Computed values

r2SCAN+rVV10 gives Bi1 Sb3 Se2 Y6 [C2/m, no. 12] an interband ε2 (0.5 eV) of 4.2, an interband ε2 (0.75 eV) of 1.6, an interband ε2 (1 eV) of 2.2, an interband ε2 (1.25 eV) of 3.9, an interband ε2 (1.5 eV) of 5.1 and an interband ε2 (2 eV) of 6.8.

r²SCAN predicts that Ba1 Ga6 Ir4 [P-6m2, no. 187] has an interband ε2 (0.5 eV) of 107, an interband ε2 (0.75 eV) of 60, an interband ε2 (1 eV) of 51, an interband ε2 (1.25 eV) of 40, an interband ε2 (1.5 eV) of 28 and an interband ε2 (2 eV) of 21.